Simulation summary

* amorphous SiO2 with 4.1 OH per nm², band of the antisymmetric Si-O stretch of O bonded to two Si (one mode per cell) at the reacting site before the step O-SiHCl2* + H2O → O-SiHCl(OH)* + HCl (earlier: SiHCl3 binds at O-H and loses Cl as HCl), 1.5 nm² cell: r2SCAN+rVV10 (remark: such values missed their lab check in r2SCAN+rVV10; one small patch, and a learned potential made the glass) harmonic wavenumber 1149 cm-1, harmonic wavenumber with D in place of H 1145 cm-1
* diamond cubic elemental silicon (Fd-3m, cubic), complex of an O interstitial and an O interstitial (O_i–O_i), charge 0, Cs symmetry, local vibrational mode: the 3rd highest of 4: HSE06 at r2SCAN's lattice harmonic wavenumber (64-site cell, one k-point) 718 cm-1
* H–Ge(100)(2×1) with one Ge–H bond per dimer atom, band of the bend of GeH bonded to three Ge (6 modes per cell) at the reacting site before the step Ge-H* + MoO2Cl2 → Ge-MoO2Cl* + HCl, 1.3 nm² cell: rev-vdW-DF2 harmonic wavenumber (intensity-weighted mean) 516 cm-1
* monoclinic hafnium(IV) oxide, complex of a Si-on-Hf substitution and a Sn-on-Hf substitution (Si_Hf–Sn_Hf), charge -2, C1 symmetry, local vibrational mode: the highest of 3, mainly a stretch of O-Si: HSE06 at r2SCAN's lattice (remark: its lab check passed, but had no case like this; the structure may be metastable in r2SCAN) harmonic wavenumber 950 cm-1
* H:Si0.5Ge0.5(100)-2×1 with both atoms of every dimer singly H-terminated, band of the symmetric C-H stretch of CH3 bonded to Si (3 modes per cell) at the reacting site after the step Si-H* + SiMe3(NMe2) → Si-SiMe3* + HNMe2, 1.2 nm² cell: r2SCAN+rVV10 (remark: one random arrangement of the alloy; the product may have lower forms) harmonic wavenumber (intensity-weighted mean) 3007 cm-1, anharmonic wavenumber (Morse estimate) 2878 cm-1, harmonic wavenumber with D in place of H 2160 cm-1
* β-Si3N4(0001) with 6.0 NH2 and 6.0 NH per nm², band of the scissor of NH2 bonded to Si (2 modes per cell) at the reacting site before the step N-H* + SiMe2(NMe2)2 → N-SiMe2(NMe2)* + HNMe2, 1.5 nm² cell: PBEsol (remark: such values missed their lab check in r2SCAN+rVV10) harmonic wavenumber (intensity-weighted mean) 1442 cm-1
* 4H-carborundum, complex of a Cl-on-C substitution and a H interstitial (Cl_C–H_i), 4H polytype, charge +1, C1 symmetry, local vibrational mode: the highest of 3, mainly a stretch of Si-H: r2SCAN harmonic wavenumber 2310 cm-1, harmonic wavenumber (D in place of the defect's H) 1653 cm-1
* gaseous NBr2, name: nitrogen dibromide: ωB97X-D3(BJ) harmonic wavenumber (mode 1 of 3 in ascending order) 204 cm-1, harmonic wavenumber (mode 2 of 3 in ascending order) 603 cm-1, harmonic wavenumber (mode 3 of 3 in ascending order) 690 cm-1
* surface-hydroxylated α-Al2O3(0001) with bridge-bonded OH at an areal density of 15.3 nm⁻², band of the C-C stretch of CH bonded to two C and Hf (mixed with the bend of CH bonded to two C and Hf; the highest in wavenumber of 4 such; one mode per cell) at the reacting site after the step O-H* + Hf(MeCp)2Me(OMe) → O-Hf(MeCp)2(OMe)* + CH4, 1.4 nm² cell: rev-vdW-DF2 (remark: such values missed their lab check in r2SCAN+rVV10; the product may have lower forms) harmonic wavenumber 1489 cm-1
* monoclinic gallium sesquioxide, complex of a Be-on-Ga substitution and a S-on-O substitution (Be_Ga–S_O), charge +3, at a 6-fold site of Ga and a 4-fold site of O, C1 but nearly Cs symmetry, local vibrational mode: the 3rd highest of 3: HSE06 at r2SCAN's lattice (remark: its lab check passed, but had no case like this; the structure may be metastable in r2SCAN; may lie within the host's longitudinal optical band) harmonic wavenumber 862 cm-1
* gaseous POF, name: fluorooxophosphorus: ωB97X-D3(BJ) harmonic wavenumber (mode 1 of 3 in ascending order) 419 cm-1, harmonic wavenumber (mode 2 of 3 in ascending order) 839 cm-1, harmonic wavenumber (mode 3 of 3 in ascending order) 1358 cm-1
* gaseous SbFCl⁻, singlet, anion of: chlorofluoroantimony: ωB97X-D3(BJ) (remark: a ground state's spin is unsure) harmonic wavenumber (mode 1 of 3 in ascending order) 144 cm-1, harmonic wavenumber (mode 2 of 3 in ascending order) 305 cm-1, harmonic wavenumber (mode 3 of 3 in ascending order) 517 cm-1
* wurtzite gallium mononitride, complex of an Al-on-Ga substitution and a native N interstitial (Al_Ga–N_i), charge -1, C1 symmetry, local vibrational mode: the 2nd highest of 8: RPBE at r2SCAN's lattice harmonic wavenumber 790 cm-1